Within DFT-r2SCAN, CrRh6Pd [P4/mmm] is found to have a d ln M/d ln V of 3.13 and a K of 238 GPa. YAgCr2O8 [I-4m2] was studied in DFT-r2SCAN, where its elastic shear modulus equals 28.8 GPa, its Young modulus equals 78.6 GPa, its Poisson ratio (ν) equals 0.37, its mass density equals 4.44 g/cm3, its K equals 96.0 GPa and its universal anisotropy index A^U equals 3.4. Sr2MgAg3Ge4 [#115] was studied in DFT-r2SCAN, where its imaginary part of the interband dielectric function at 0.5 eV equals 93, its imaginary part of the interband dielectric function at 0.75 eV equals 38, its imaginary part of the interband dielectric function at 1 eV equals 30, its imaginary part of the interband dielectric function at 1.25 eV equals 16, its imaginary part of the interband dielectric function at 1.5 eV equals 11 and its imaginary part of the interband dielectric function at 2 eV equals 4.7. YbIn2 [#194] was studied in DFT-r2SCAN, where its stiffness matrix element C11 equals 98.4 GPa, its stiffness matrix element C12 equals 47.8 GPa, its stiffness matrix element C13 equals 23.3 GPa, its stiffness matrix element C33 equals 74.2 GPa and its stiffness matrix element C44 equals 42.4 GPa.